Formula; Case; Theory; Remark; ¹⁷O quadrupole coupling C_Q (eQV_zz/h) [MHz]
amorphous InGaZnO_x (In/Ga/Zn molar ratio 5/1/3); "O atom (bonded to 4 In; 2.67 Å from the defect) at interstitial H (charge +1; as a hydroxyl; nearest metals Zn at 2.6 Å, In at 2.6 Å, In at 2.7 Å, In at 2.7 Å and In at 2.8 Å)"; HSE06 on r2SCAN geometries; "such values missed their lab check; a learned potential made the glass"; -1.30
amorphous InGaZnO_x (In/Ga/Zn molar ratio 2/3/1); "O atom (bonded to 1 In and 2 Ga; 3.38 Å from the defect) at an O vacancy holding one H (charge -1; as H on metal; the missing O was bonded to 2 In and 2 Ga; nearest metals In at 1.6 Å, In at 2.1 Å, Ga at 2.2 Å, Ga at 2.3 Å and Zn at 3.4 Å)"; LAK on r2SCAN geometries; "such values missed their lab check; a learned potential made the glass; metals trap two of the electrons, and in HSE06 such forms are almost never as stable as charge +1; the sign means little, as η is near 1"; -4.71
amorphous Ga-Zn-O with Ga:Zn = 5:1; "O atom (bonded to 2 Ga and 1 Zn; 3.28 Å from the defect) at an O vacancy holding one H (charge -1; as H on metal; the missing O was bonded to 3 Ga; nearest metals Ga at 1.8 Å, Ga at 1.8 Å, Ga at 1.9 Å, Zn at 3.6 Å and Ga at 3.6 Å)"; HSE06 on r2SCAN geometries; "such values missed their lab check; a learned potential made the glass; metals trap two of the electrons"; 4.38
amorphous Ga-Zn-O with Ga:Zn = 1:5; "O atom (bonded to 1 Ga and 2 Zn; 3.00 Å from the defect) at an O vacancy with one H 2.3 Å away (charge -1; as H on metal; the missing O was bonded to 1 Ga and 3 Zn; the metals nearest to the vacant site are Zn at 1.3 Å, Ga at 1.5 Å, Zn at 2.0 Å, Zn at 2.4 Å and Zn at 3.5 Å)"; HSE06 on r2SCAN geometries; "such values missed their lab check; a learned potential made the glass; metals trap two of the electrons, and in HSE06 such forms are almost never as stable as charge +1"; 3.96